When CsAsCl6 (No. 166) is calculated with PET-MAD-S 1.6 (machine-learned potential), the softest optical mode frequency at q = 0 (negative if unstable) is 23.10 cm^-1.
When Mo2Al2CrC5 (No. 160) is calculated with SevenNet-0 (machine-learned potential), the softest optical mode frequency at q = 0 (negative if unstable) is -44.39 cm^-1.